{"formula": "AlPd3", "sg": "#166", "xc": "DFT-r2SCAN", "lattice constant a [Å]": 5.476, "lattice constant c [Å]": 6.705, "density [g/cm³]": 9.908, "mean distance to the nearest neighbour [Å]": 2.737, "mean distance from Al to its 12 nearest neighbours [Å]": 2.738}
{"formula": "ScV3N4", "sg": "#65", "xc": "DFT-HSE06", "calculated band gap [eV]": 0.00}
{"formula": "Ti3TaNi2", "sg": "#42", "xc": "DFT-r2SCAN", "formation energy [eV per atom]": -0.27}
{"formula": "BaHfSb2O8", "sg": "#12", "xc": "GW (G₀W₀@r²SCAN)", "calculated band gap [eV]": 5.02}
{"formula": "CaBiAlO4", "sg": "C2/m", "xc": "r²SCAN-L", "mean electron effective mass [electron masses]": 0.60}
{"formula": "ZrMo2N3", "sg": "#155", "xc": "DFT-r2SCAN", "resistivity from phonons at 300 K (in the basal plane) [μΩ cm]": 45.33, "resistivity from phonons at 300 K (along c) [μΩ cm]": 284.0, "electron-phonon coupling constant λ": 0.621, "electrons' mean free path at 300 K [nm]": 2.777}
{"formula": "ZrHf2Ru3", "sg": "#123", "xc": "AM05", "formation energy [eV per atom]": -0.74}
{"formula": "Al3BP3As", "sg": "#25", "case": "+0.5% isotropic strain within the (001) plane", "xc": "ωB97X", "calculated smallest direct gap [eV]": 6.112}
{"formula": "Ti7GaN2", "sg": "#225", "xc": "WC", "density of states within about 0.2 eV of the Fermi level [states/eV per atom]": 1.024}
{"formula": "ordered Si0.1Ge0.9", "sg": "#119", "case": "-0.8% [110] uniaxial strain", "xc": "EV93", "calculated smallest direct gap [eV]": 0.687}
{"formula": "Ba2PI", "sg": "#164", "xc": "DFT-PBEsol", "remark": "doubtful", "hole mass (harmonic mean over directions) [m_e]": 1.737}
{"formula": "GeSiC2", "sg": "P-4m2", "case": "+2.4% biaxial strain in the (001) plane", "xc": "DFT-r2SCAN", "calculated band gap [eV]": 2.04}